Bi2TeS2 [R3m], F on Te's site / r²SCAN+rVV10 with HSE06 band edges / charge-state transition level (+1/0) referenced to the VBM 1.15 eV / charge-state transition level (+1/0) under the CBM 0.00 eV
(20-1)-oriented Cs2U2O7 surface [C2/m], top layer O, then O and U, from the bulk band edges / r2SCAN / electron affinity 2.94 eV
hafnon (HfSiO4), P on the Si site paired with the H interstitial / r2SCAN (remark: some electrons of P_Si–H_i(-4) may be the host's own) / charge-state transition level (-2/-4) referenced to the VBM 5.76 eV
Ni0.25Pd0.75Si [Pnma], statistically disordered mixed crystal / r2SCAN / formation energy per atom -0.48 eV per atom
(100)-oriented BaGa2B2O7 surface [Cmcm], top layer half a plane of BaO, then B / r2SCAN / surface energy σ 1.08 J/m^2
zinc-blende Si0.5Ge0.5, Sb on the Si site, ordered alloy / HSE06 / total magnetization for charge state q = +1 0 Bohr magnetons
CaMg2N2 [P-3m1], N vacancy, under the most favorable growth conditions for the defect / r²SCAN with HSE06 band edges / defect formation energy E^f for a mid-gap Fermi level 0.89 eV
Sn0.619Cr0.381Se2 [P-3m1], statistically disordered mixed crystal / r²SCAN+rVV10 / enthalpy of mixing 32.1 meV atom⁻¹ / interaction parameter of mixing Ω_mix 0.408 eV per shared site / total spin moment per atom 0.31 Bohr magnetons per atom / density 5.90 g/cm3 / excess volume over the linear Vegard interpolation between end members -1.3 %
AgInSiSe4 [I-4], (001) surface, ending in half a plane of In over 2 Se, from the bulk band edges / HSE06 / IP 6.69 eV
Y3CuSiS7 [P63], Zr on the Y site / r²SCAN with HSE06 band edges (remark: further charges may be stable) / unpaired electron number in the q = +1 state 0.00 / unpaired electron number in the q = 0 state 1
(010)-oriented Ba2GdMoO6 surface [C2/m], top layer GdMoO4, then O, from the bulk band edges / r²SCAN+U / electron affinity 3.12 eV
2H-WSe2, Se vacancy / r2SCAN / charge-state transition level (0/-1) referenced to the VBM 0.97 eV